Calculated properties

With optB88-vdW//rev-vdW-DF2, we obtain for SiH2I2 adsorbed on F-precovered (14.8 nm⁻²) Si-terminated Mo3Si(110) (1.35 nm² surface supercell) (remark: the same calculation in rev-vdW-DF2 missed its lab check on clean surfaces; the surface itself rearranges; the layer rearranges into a lower form than its reference; an adsorbed state may be short-lived; it may split as it lands; may include a further rebuilding of the surface; it binds differently on the clean surface) a shift in adsorption energy vs. the clean surface (positive if weaker) of 1.20 eV. With r2SCAN with HSE06 band edges, we obtain for the Sb_P defect in cubic ordered Ga0.25Al0.75P (P-43m) (ordered alloy) a stable dopant charge state q (the only one) of 0.00 e. Calculations on an In atom (bonded to 5 O; to 6 O without the defect; 2.91 Å from the defect) at an O vacancy (charge 0; the missing O was bonded to 4 In; nearest metals In at 1.7 Å, In at 2.0 Å, In at 2.5 Å, In at 2.9 Å and Zn at 3.7 Å) in amorphous In-Ga-Zn oxide (In:Ga:Zn = 10:1:1) with r²SCAN (remark: not checked against measurements; a learned potential made the glass; with the core hole its sign may differ) yield an In 1s binding energy shift in the initial-state approximation, relative to the In mean in the pristine film of 0.24 eV and a defect-induced initial-state shift in the In 1s binding energy of the same atom of -0.16 eV. With r2SCAN ΔSCF on r2SCAN+rVV10 geometries, we obtain for an F atom (bonded to Si of the surface; F-surface Si 1.58 Å; one of 2 alike) of the adsorbed product of the step WF5* → WF4* + F* (earlier: WF6 dissociates at its bond to F) on clean (0001) surface of β-Si3N4 (surface coverage 0.67 nm⁻²) (remark: its lab check passed, but had no case like this; the surface is metastable, as it has a lower form; the product may have lower forms) a BE(F 1s) relative to E_vac of the surface prior to adsorption (single-line experimental calibration) of 691.59 eV. With r2SCAN+rVV10, we obtain for B1 MgO with 2 of its Mg atoms replaced by B and 1 Mg site left vacant, in 16 formula units (lowest arrangement found, stress-free, space group Fmm2, pseudocubic axes a ≤ b ≤ c) (remark: not checked against measurements) an a-axis lattice constant of 4.115 angstrom, a b lattice parameter of 4.115 angstrom, a lattice constant c of 4.324 angstrom, a volume per formula unit of 18.30 Å3 and a max(abs(α − 90°), abs(β − 90°), abs(γ − 90°)) of 1.7 °. Calculations on SiCl2I2(ads) → SiCl2I(ads) + I(ads) on Si-terminated Mo5Si3(110) with harmonic transition-state theory on r2SCAN+rVV10//rev-vdW-DF2 (remark: the same calculation in rev-vdW-DF2 missed its lab check on barriers; DFT didn't follow the whole path) yield a base-10 logarithm of the forward reaction rate constant in s⁻¹ at 200 °C of 10.1, a base-10 logarithm of the forward reaction rate constant in s⁻¹ at 300 °C of 10.5, a base-10 logarithm of the forward reaction rate constant in s⁻¹ at 400 °C of 10.8, a log10(k_rev/s⁻¹) at 300 °C, per site at unit coverages of -4.5 and a base-10 logarithm of the reactive sticking coefficient at 300 °C of -0.5. With HSE06-D3(BJ)//r2SCAN+rVV10, we obtain for the etch step (*O)SiF3 + HF(g) + NH3(g) → *OH + NH3(g) + SiF4(g) (HF breaking the last Si-O back bond, with NH3 as the proton's relay; once the site has reacted with 2 HF) on amorphous SiO2 with a surface F coverage of 4.1 nm⁻² (Si site with initial Si-F bond lengths of 1.56, 1.57 and 1.57 Å and Si-O of 1.60 Å, cleavage of the 1.60 Å bond, 1.45 nm² surface cell) (remark: r2SCAN+rVV10 missed its lab check on barriers; a barrierless path may exist; a higher saddle may lie on the way; one patch of a glass that a learned potential made; one site of one small amorphous model; the saddle covers only a later part of the step; the saddle covers only part of the step; the surface is metastable, as it has a lower form) a reverse barrier height measured from the adsorbed product state of 0.10 eV. With r2SCAN ΔSCF, we obtain for the (Sr_Hf + S_O) complex in monoclinic HfO2 (charge 0, on the O site with 3 Hf at 2.04 to 2.14 Å, atom: O with 2 Hf at 1.99 to 2.02 Å and 1 Sr at 2.48 Å, 2.5 Å from the defect) (remark: such values missed their lab check) an O 1s binding energy shift with respect to the corresponding site in the pristine bulk of -0.73 eV, an O 1s XPS chemical shift vs. the mean of all oxygen sites in the defect-free crystal of -0.98 eV, an initial-state contribution to the O 1s core-level shift relative to the same site in the perfect crystal of -0.57 eV and a screening contribution to the O 1s binding-energy shift with respect to the corresponding site in the pristine crystal of -0.16 eV. With DD-RSH-CAM, we obtain for Re on Nb's site in ferroelectric LiNbO3 (R3c) (remark: spin-orbit coupling matters here, and is left out; less sure for a partly filled d or f shell; a charge may not be stable) an ε(+/0) − E_v of 3.74 eV, an E_c − ε(+/0) of 2.46 eV, an ε(0/−) − E_v of 3.89 eV and an E_c − ε(0/−) of 2.30 eV. Calculations on Mn migration by the vacancy mechanism in TiAl3 (I4/mmm) (starting from Mn on Al's site and a vacancy of Al, whose lowest pair has Mn moved to Ti's site) with r²SCAN yield a Bader charge on Mn in the most stable configuration of -0.28 e, a magnetic moment of Mn in the lowest-energy state of 3.25 μ_B, a relaxation volume in the lowest-energy state of -3.3 Å3, a d_min(Mn-Al) in the lowest-energy configuration of 2.60 angstrom and a d_min(Mn-Ti) in the lowest-energy configuration of 2.72 angstrom. With r2SCAN ΔSCF on r2SCAN+rVV10 geometries, we obtain for a C atom (in C2H5Zn; bonded to 2 H, C and Zn) of the adsorbed product of the step ZnEt2 → ZnEt* + Et* on clean Pd(111) surface (surface coverage 0.95 nm⁻²) (remark: not checked against measurements; the product may have lower forms) a core-level C 1s binding-energy shift (relative to C bonded to 2 H, C and Zn in gaseous ZnEt2, after adding the adsorbate-free surface's work function) of -1.31 eV, an initial-state part of the C 1s shift (relative to C bonded to 2 H, C and Zn in gaseous ZnEt2, after adding the adsorbate-free surface's work function) of 1.03 eV and a final-state (screening) part of the C 1s shift (relative to C bonded to 2 H, C and Zn in gaseous ZnEt2, after adding the adsorbate-free surface's work function) of -2.34 eV. Calculations on an As dangling bond (backed by two Ga and one As) with O in place of the As near the interface of Al2O3 on As-terminated GaAs(001) (1.2 Å into the GaAs from interface 2, the lower As-terminated (001) face of GaAs against Al2O3) with HISS (remark: one site in one model; not checked against measurements) yield a passivation reaction energy (negative if exothermic) exchanging atoms with O2 molecules and grey As (Fermi level at mid-gap of GaAs) of -0.67 eV. With r2SCAN-D4//ωB97X-D3(BJ), we obtain for the gas-phase dissociative electron attachment e⁻ + W(CO)4(PMe3) → W(CO)4⁻ + PMe3 (remark: not checked against measurements) a thermodynamic threshold energy at 0 K of 0.08 eV. Calculations on a C atom (bonded to 2 H, N and C) of intact adsorbed (3-dimethylaminopropyl)dimethylindium on clean Cu(111) surface (surface coverage 1.14 nm⁻²) with PBEsol ΔSCF on r2SCAN+rVV10 geometries (remark: its lab check passed, but had no case like this; partly dissociated, with a bond stretched by over 18%; at best metastable, as a reacted form is lower) yield an E_B(C 1s) (E_F = 0, calibrated to one experimental line) of 285.28 eV. Calculations on HfO2:(Sc,V) in the polar Pca2₁ phase, on 6.25% and 6.25% of cation sites respectively (zero stress, single Hf28Sc2V2O64 SQS cell, homogeneous polarization switching with polar and spacer layers interchanged) with LDA (remark: the same calculation in r2SCAN+rVV10 missed its lab check; another path to the same state is lower; real films switch at far lower fields) yield an ideal coercive field from the steepest point of the switching energy profile, forward of 15.8 MV/cm and an intrinsic coercive field from the maximum slope of the switching path, backward of 16.1 MV/cm. Calculations on the Langmuir–Hinshelwood step Al(CH3)3I* + MoO2I* → Al(CH3)2I* + MoO2(CH3)I* on Mo(111) with harmonic transition-state theory on RPBE//rev-vdW-DF2 (remark: the path may rise further; only an estimate, as no saddle converged) yield a log10(k_rev/s⁻¹) at 300 °C, per site at unit coverages of -6.7. Calculations on Ti(0001)-supported Zn3 cluster (lowest-energy structure lying parallel to the surface) with GGA-PBEsol (remark: the program warned about an electronic state; the slab's magnetism may be an artefact) yield a closest Zn···Zn contact within the cluster of 2.72 angstrom, a closest contact with a surface Ti atom of 2.51 angstrom, a total Hirshfeld spin moment of the cluster of 0.0 μ_B and a cluster/support interaction energy with the isolated cluster kept at its adsorbed geometry (positive for attraction) of 5.50 eV. With LAK on r2SCAN geometries, we obtain for an O atom (bonded to 1 In and 2 Zn; 3.22 Å from the defect) at interstitial H (charge -1; as H on metal; nearest metals In at 1.9 Å, In at 1.9 Å, Ga at 3.2 Å, Ga at 3.3 Å and Ga at 3.3 Å) in amorphous In-Ga-Zn oxide (In:Ga:Zn = 3:1:1) (remark: such values missed their lab check; a learned potential made the glass; usually not the lowest form at this charge) a C_Q (e²qQ/h) of ¹⁷O of 4.62 MHz. With LAK on r2SCAN geometries, we obtain for an H atom (neighbours Zn at 1.58 Å (which has 3 O), In at 2.24 Å (3 O); nearest O at 2.40 and 2.73 Å) at an O vacancy with one H 3.7 Å away (charge -1; as H on metal; the missing O was bonded to 2 In and 2 Zn; the metals nearest to the vacant site are Zn at 1.8 Å, In at 2.0 Å, Zn at 2.3 Å, In at 2.7 Å and In at 3.4 Å) in amorphous In-Ga-Zn-O (In:Ga:Zn = 5:1:6) (remark: such values missed their lab check, which had only other elements; a learned potential made the glass; it may ionize in a larger cell; metals trap two of the electrons, and in HSE06 such forms are almost never as stable as charge +1) a ²H quadrupole coupling C_Q (eQV_zz/h) of 0.060 MHz and an EFG asymmetry parameter η of 0.31. Calculations on the aqueous cleavage of the Si-O bond of Si(OH)2F-OH by HF with HCl (3 further explicit waters, etchant at 1 mol/L, its parts already together, associative path) with PBE0-D3(BJ)/SMD//B3LYP-D4 (remark: this method missed its lab check; in ωB97M-V/SMD it lies below a neighboring minimum, so is no barrier from that side) yield a ΔG(separated reactants → TS2) at 25 °C (H transfer) of 23.8 kJ/mol. Calculations on Si2Cl6 adsorbed on Si-terminated tetragonal MoSi2(112) precovered with 3.2 N(CH3)2 per nm² (1.24 nm² cell) with RPBE//rev-vdW-DF2 (remark: the same calculation in rev-vdW-DF2 missed its lab check on clean surfaces) yield an E_ads (negative if bound) of 0.33 eV and a shift in adsorption energy vs. the clean surface (positive if weaker) of -0.05 eV. With r²SCAN, we obtain for Ag segregant at the Σ3 (112)[1-10] STGB in bcc W (1 solute atom per 0.74 nm²) (remark: this method missed its lab check) a minimum segregation energy over all sites, relative to a substitutional site in bulk W (negative if bound) of -0.55 eV. Calculations on splitting of Si(CH3)(OH)2–OSiH3 (a cluster mimicking low-k organosilica) at the Si–O bond by HF under aqueous conditions (with 4 extra explicit water molecules and 1 M etchant, via an associative route) with ωB97M-V/C-PCM//B3LYP-D4 (remark: this method missed its lab check) yield a relative Gibbs energy of the pre-reactive complex (25 °C, separated reactants as zero) of 21.2 kJ/mol, an activation free energy from the separated reactants to the first transition state (Si–F bond formation) at 25 °C of 70.9 kJ/mol, a relative Gibbs energy of intermediate 1 (adduct, 25 °C, separated reactants = 0) of 65.7 kJ/mol, a Gibbs energy ΔG of the 2nd intermediate (addition complex) relative to the infinitely separated reactants at 25 °C of 49.9 kJ/mol and a G_rel of the product complex (25 °C, reference: infinitely separated reactants) of 13.8 kJ/mol. Calculations on an ordered monolayer of the phosphonic acid C6H7O3P (R-PO(OH)2 → RPO3H* + H*, R = phenyl, H* on a surface anion) on bare rutile GeO2(110) (2.8 molecules per nm², 1 per cell) with rev-vdW-DF2 (remark: this kind of calculation missed its lab check; sensitive to the slab's thickness; such changes were mostly too negative) yield a change in work function after coating, taken as the vacuum-level step with band bending neglected of -2.57 eV.